Simulation summary

RPBE on rescaled r²SCAN geometries run on Ru (space group P6₃/mmc, no. 194), cleavage fracture on a (0001) plane decorated with As_Ru substitutional defects, 3.95 As per nm² or 1 per 4 primitive cells of the plane, neutral cell, cut between atomic planes 2.13 Å apart (remark: not checked against measurements; may be of another magnetic state) finished: W_sep(with As) − W_sep(pure) per As atom for rigid cleavage = -1.91 eV, rigid-block cohesive strength estimated at the separation of maximum traction in r2SCAN = 27.7 GPa, peak traction change Δσ_max/σ_max,0 relative to the pure crystal (estimated at the r²SCAN peak opening) = -20.7 %